Ru, Pt-vacancy complex, at the global minimum of its migration energy profile by DFT (r2SCAN) (remark: a rival form or path lies close; the same calculation in PBEsol missed its lab check) => P<sub>min</sub>, lowest principal value of the elastic dipole tensor P<sub>ij</sub> (P > 0 for expansion) -5.8 eV, intermediate eigenvalue of the elastic dipole tensor (positive for lattice expansion) -5.4 eV, maximum eigenvalue of the elastic dipole tensor P<sub>ij</sub> (positive = expansive) -4.8 eV
Cl-terminated Si(100)-(2×1) (one Cl per dimer atom), O atom (in C4H8O; bonded to C, and to Si of the surface) of reacted butanal (inserted into a surface Si-Si bond), 0.85 nm⁻² coverage by HSE06 ΔSCF on r2SCAN+rVV10 geometries (remark: not checked against measurements; other products may be lower) => core-level O 1s binding-energy shift (relative to O bonded to C in gaseous butanal) -1.05 eV
aqueous GeF<sub>3</sub>-OGe(OH)<sub>3</sub> + HCl reaction (Ge–O cleavage, GeO<sub>2</sub> cluster model), extra explicit H2O: 3, etchant: 1 mol/L, preassociated, mechanism: associative by ωB97M-V/SMD//B3LYP-D4 (remark: this method missed its lab check) => reactant complex (RC) electronic energy relative to infinitely separated reactants -50.7 kJ/mol, relative electronic energy of the first intermediate (adduct, separated reactants = 0) -82.7 kJ/mol, ΔE<sub>el</sub>(TS2, Ge–Cl formation) vs. separated reactants -74.8 kJ/mol, electronic energy ΔE of intermediate 2 (adduct) referenced to the free reactants -107.4 kJ/mol, electronic energy of the hydrogen-transfer transition state (TS3) referenced to the infinitely separated reactants -105.2 kJ/mol, electronic energy of the adduct (third intermediate) referenced to the infinitely separated reactants -111.5 kJ/mol
free-standing (11-20) film of 3 cation layers cut from hexagonal (P-3m1) La2O3, clean slab, indexed to a 3.9 × 3.9 × 6.1 Å bulk cell by HSE06 on r2SCAN+rVV10 geometries (remark: not checked against measurements; the k-mesh can miss a band edge) => ionisation potential averaged over the two faces 4.86 eV, depth of the conduction band minimum below the vacuum level, averaged over both faces 1.03 eV, calculated band gap E<sub>g</sub> (counting any surface states) 3.83 eV
polar orthorhombic (Pca21) HfO<sub>2</sub>, ε<sub>xx</sub> = ε<sub>yy</sub> = +1% referred to the polar phase's (111) plane, this phase's own lowest-energy orientation by DFT-PBEsol (remark: not checked against measurements) => shortest pseudocubic lattice parameter 5.038 Å, intermediate pseudocubic lattice parameter 5.057 Å, largest pseudocubic lattice parameter 5.253 Å
a-HfO<sub>2</sub>/a-InGa<sub>3</sub>Zn<sub>2</sub>O<sub>8</sub> interface with a nearby oxygen vacancy, at a depth of 5.0 Å in amorphous InGa<sub>3</sub>Zn<sub>2</sub>O<sub>8</sub> from interface 1, with 2 Ga and 1 Zn nearest neighbors, E<sub>F</sub> = E<sub>VBM</sub> of a-InGa<sub>3</sub>Zn<sub>2</sub>O<sub>8</sub>, relative to molecular O<sub>2</sub> by HISS (remark: one site in one model; includes a wider rearrangement of the stack; a lower structure may be missing; not checked against measurements) => formation energy, charge state +2 -4.43 eV
P42/nmc tetragonal HfO<sub>2</sub>, Gd on 6.25% of cation sites, compensating O vacancies on 1.56% of O sites, epitaxially strained to the (111) plane of the polar phase at -1% biaxial strain, in its own lowest-energy orientation, single Hf<sub>30</sub>Gd<sub>2</sub>O<sub>63</sub> SQS by DFT (r2SCAN) (remark: not checked against measurements; the tetragonal cell is distorted, and is tetragonal only on average) => shortest pseudocubic lattice parameter 5.091 Å, intermediate pseudocubic lattice parameter 5.117 Å, largest pseudocubic lattice parameter 5.173 Å
nitrided SiO2 on the polar faces of 4H-SiC, mean line of the regular C atoms inside the 4H-SiC in a stack by r2SCAN ΔSCF on HSE06 geometries (remark: one small model of the interface) => C 1s binding energy relative to the 4H-SiC valence band maximum, calibrated to one measured line 281.80 eV
amorphous multicomponent oxide with In, Ga and Zn cations in a mole ratio of 2:3:1, O atom (bonded to 1 In and 2 Ga at 1.84 to 2.18 Å) (the higher in coupling of 2 such), sample 2, generated by quenching, no defect introduced by HSE06 on r2SCAN geometries (remark: such values missed their lab check; a learned potential made the glass) => NQCC C_Q for ¹⁷O 5.45 MHz
dissociation of adsorbed SiCl into adsorbed Cl and Si on Mo(110) by RPBE//rev-vdW-DF2 (remark: not checked against measurements) => ΔE of reaction with adsorbates at infinite separation -0.49 eV
N at the Σ9 (221)[1-10] symmetric tilt grain boundary in fcc Rh, interstitial, 2.31 solute atoms per nm² by DFT (r2SCAN) => nearest-neighbour N–Rh spacing (minimum) 1.99 Å, net Bader charge of the N solute atom -0.83 e, GB expansion along the plane normal, referenced to the clean GB 0.10 Å
H_i defect in amorphous In-Ga-Zn oxide, cation ratio In:Ga:Zn = 1:1:2, 162-atom model no. 4, E<sub>F</sub> = E<sub>CBM</sub>, chemical potential from ½H<sub>2</sub> by DD-PBE0 (remark: a learned potential made the glass; not checked against measurements) => formation energy E^f[X^q] of the lowest-energy site, q = +1 -0.88 eV, lowest formation energy over sites at charge -1, considering only hydride configurations at -1 0.10 eV
a-InGaZnO<sub>4</sub> (cooling rate 3 K/ps), O atom (bonded to 1 In and 2 Ga; 3.72 Å from the defect) at interstitial H (charge -1; as a hydroxyl; nearest metals In at 2.5 Å, Zn at 2.6 Å, In at 2.6 Å, Ga at 2.8 Å and Zn at 2.8 Å) by HSE06 on r2SCAN geometries (remark: such values missed their lab check; a learned potential made the glass; it may ionize in a larger cell; metals trap two of the electrons, and in HSE06 such forms are almost never as stable as charge +1) => NQCC C_Q for ¹⁷O 4.42 MHz
SiO2 on Si(110), Si atom (bonded to 3 O at 1.63 to 1.64 Å and 1 Si at 2.38 Å; 1.4 Å from the defect's centre; 5.4 Å into the amorphous SiO2 from the interface) at an O vacancy (charge 0; 4.7 Å into the amorphous SiO2 from the interface) in a stack by r2SCAN ΔSCF on HSE06 geometries (remark: atoms' shifts narrowly missed their lab check; one small model of the interface; the frozen core made Si's shifts 12% too large in test molecules; includes this model's interface dipole) => Si 2p CLS vs. the average BE inside defect-free Si 3.21 eV
dehydrated amorphous SiO<sub>2</sub> with strained, exposed Si sites and 1.4 free OH/nm², Hf atom (bonded to 4 I, and to O of the surface) of intact adsorbed HfI4, 0.69 nm⁻² coverage by r2SCAN+rVV10 (remark: one small patch, and a learned potential made the glass; the surface is metastable, as it has a lower form; at best metastable, as a reacted form is lower) => shortest Hf–I bond length 2.67 Å, Hf-I bond length (max) 2.76 Å, r(Hf_ads–O_surf) 2.27 Å, Δz above the uppermost heavy atom of the adsorbate-free surface 0.9 Å
amorphous Si<sub>28</sub>B<sub>24</sub>N<sub>54</sub>C<sub>8</sub>H<sub>10</sub> cell representing SiBCN with 8 at.% H, one Ne atom by transition-state theory on r2SCAN on r2SCAN+rVV10 geometries (remark: not checked against measurements; the glass is a bond-switching model; uncertain by an order of magnitude or more; a real film may be far more permeable; in some cells the top is approximate, as no saddle converged) => log10 permeability in mol/(m s Pa) at 25 °C (dilute-gas limit, median of 5 cells) -22.6, log10 permeability in mol/(m s Pa) at 200 °C (dilute-gas limit, median of 5 cells) -19.3, log10 permeability in mol/(m s Pa) at 400 °C (dilute-gas limit, median of 5 cells) -17.6
an adlayer of CO on Mo/N-terminated β-Mo2N(001), 1.08 nm² cell by RPBE//rev-vdW-DF2 (remark: not checked against measurements) => integral adsorption energy per adsorbate at 13.0 nm⁻² (negative if bound) -0.63 eV
a-InZnO (In:Zn = 2:1), O atom (bonded to 3 In and 1 Zn; 3.03 Å from the defect) (the higher in shift of 2 such) at interstitial H (charge -1; as H on metal; nearest metals Zn at 1.7 Å, In at 1.8 Å, Zn at 3.0 Å, In at 3.2 Å and In at 3.3 Å) by DFT (r2SCAN) (remark: not checked against measurements; a learned potential made the glass; usually not the lowest form at this charge; without the cell's charged background, about 0.2 eV higher per unit of positive charge; with the core hole its sign may differ) => initial-state ΔBE(O 1s) vs. the O mean in the defect-free film 0.30 eV, initial-state chemical shift of the O 1s XPS binding energy from the same atom's defect-free value 0.10 eV
gas-phase reaction e + NiI<sub>2</sub> → NiI + I⁺ + 2e by B2GP-PLYP-D3(BJ)//ωB97X-D3(BJ) (remark: not checked against measurements; includes a large, rough spin-orbit shift) => thermochemical threshold at 0 K 12.13 eV
α-Al<sub>2</sub>O<sub>3</sub>, complex formed by a H interstitial and a vacant O site, charge -3, atom: Al with 1 H at 1.66 Å, 3 O at 2.00 to 2.59 Å and 4 Al at 2.50 to 2.59 Å, 1.1 Å from the defect by DFT (r2SCAN) (remark: leaves out electrons in basins with no nucleus) => ground-state q<sub>Bader</sub>(Al) 1.93 e, defect-induced change in the Bader charge on aluminum -0.58 e
the gas-phase dissociative ionization e⁻ + ReOF5 → ReF5 + O⁺ + 2 e⁻ by B2GP-PLYP-D3(BJ)//ωB97X-D3(BJ) (remark: not checked against measurements) => thermochemical threshold at 0 K 18.99 eV
electron ionization of gaseous Co(CO)(NO) with neutral loss of Co(NO) to leave CO⁺ and 2 free electrons by PBE0-D3(BJ)//ωB97X-D3(BJ) (remark: not checked against measurements; a ground state's spin is unsure; lacks the spin-orbit correction) => thermochemical threshold at 0 K 15.93 eV
hydroxyl-covered monoclinic ZrO<sub>2</sub>(-111) with a bridging OH density of 4.5 × 10¹⁴ cm⁻², adsorbed product of the step O-Zr(NEtMe)3* + H2O → O-Zr(NEtMe)2(OH)* + HNEtMe (earlier: Zr(NEtMe)4 binds at O-H and loses NEtMe as HNEtMe), 0.75 nm⁻² coverage by r2SCAN on r2SCAN+rVV10 geometries (remark: the product may have lower forms) => change in vacuum level on adsorption (after minus before) -0.37 eV
Y in place of Hf paired with a vacancy of O at the 180° domain wall on (100) in polar orthorhombic (Pca21) HfO2, with the tetragonal pattern kept and the polar layers in register, charge +1, defect at (0.5, 0, 0.5) and (0.25, -0.25, 0.25) of the non-polar parent's cell, 3-fold O site, one defect per 51 Å² of wall, wall moving with oxygen staying in its cation tetrahedron by r2SCAN on r2SCAN+rVV10 geometries (remark: not checked against measurements; the wall slides freely from some places; the fixed cell favours places midway through a step; depends on the cell's width; uncorrected for its images' field, which can attract the wall) => maximum cumulative energy rise as the domain wall passes the defect, easier direction 0.805 eV, overall energy barrier for the domain wall to pass the defect, harder direction 1.054 eV